Computed values

## Cs$_8$(NO$_2$)(N$_3$)$_7$ (space group Pmm2), (110) facet
r²SCAN results
surface energy σ: 0.17 J m⁻²

## KCr$_6$Te$_8$ (space group P$\bar{3}$)
r2SCAN, with faces that a learned potential relaxed and DFT didn't results
E$_f$ (5 nm NP, from slabs relaxed by MLIP, not DFT): -0.403 eV atom⁻¹

## CsZr$_2$N$_3$ (space group I4/mmm)
r²SCAN results
average volume per atom: 16.5 Å³ per atom

## CuScHf$_2$N$_4$ (space group Cmmm), (100) facet
r²SCAN results
surface energy σ: 1.15 J m⁻²

## Li$_3$Mg$_2$Zn$_7$In$_3$Se$_2$S$_{13}$ (space group P1), (423) facet
r²SCAN results
surface energy σ: 0.57 J m⁻²

## Ti2W3SbAs9 (space group C2/m)
r²SCAN results
formation energy per atom: -0.31 eV atom⁻¹

## Na$_2$Mg$_4$TiF$_{14}$ (space group C2/m)
r²SCAN results
density: 3.03 g/cm³
cohesive energy per atom: 4.87 eV atom⁻¹

## TiNi$_4$Ga$_3$ (space group R$\bar{3}$m)
r²SCAN results
G: 47 GPa
Young's modulus of elasticity: 129 GPa